Calculated properties

According to PET-OMat-S+D3(BJ) (machine-learned potential), Ti4Au4Al3Tl (P-43m) has a volume per atom of 18.9 Å^3/atom. According to r²SCAN, Zr incorporated on the Ti sublattice (Zr_Ti) in TiWNiCu (P4mm) (25% Zr) (remark: doubtful) has a total magnetic moment per cell of 1.391 Bohr magnetons and a maximum site-projected spin moment of 0.568 Bohr magnetons.